At the r2SCAN level, SmPdIn in P-62m shows a Pd–In nearest-neighbor distance of 2.78 Å and a Sm–Pd nearest-neighbor distance of 3.05 Å.
At the r2SCAN+rVV10 level, Li4TbDy3Te8 in R-3m shows a m*_DOS (electrons) of 1.0 mₑ, a CB effective density of states at room temperature of 2.6e+19 per cm³, a CB1–CB2 separation of 0.00 eV, a hole effective mass of 0.57 mₑ, an effective hole mass for density of states calculations of 1.6 mₑ and a N_v at room temperature of 5.2e+19 per cm³.
At the HSE06 level, Zn4Ta2O9 in P-3c1 shows a theoretical minimum vertical gap between the valence and conduction bands of 4.88 eV, a theoretical band gap including spin-orbit coupling of 4.77 eV and a theoretical spin-orbit-corrected direct band-gap energy of 4.84 eV.
According to r2SCAN, Sc4Pd2CuAl in R-3m has a bulk modulus of 103 GPa.
According to r2SCAN, Fe5GaAl2 in I4/mmm has a Ga-site V_zz of -3.27 ×10²¹ V/m², an asymmetry parameter of the electric field gradient at Ga of 0.00, a modulus of the gallium nuclear quadrupole coupling e²Qq/h of 13.5 MHz, a highest nuclear quadrupole resonance frequency of gallium of 6.76 MHz, an Al-site V_zz of -0.84 ×10²¹ V/m² and an asymmetry parameter of the electric field gradient at Al of 0.21.
At the r2SCAN+U level, KTl2UCl6 in C2/m shows an average QTAIM atomic volume of K of 21.3 Å^3, an average QTAIM atomic volume of Tl of 36.2 Å^3, an average QTAIM atomic volume of U of 21.6 Å^3 and an average QTAIM atomic volume of Cl of 36.4 Å^3.
According to r2SCAN, MnCu6Ga in P-6m2 has a total magnetic moment per atom of 0.00 μB per atom.
At the r2SCAN level, Fe10ZnAl5 in I422 shows a formation energy from the elements of -0.07 eV per atom.